Computed values

Compound; Space group; Theory; Formation energy from the elements [eV per atom]
Mn3SnAs4O16; Pm; PBE+U; -1.81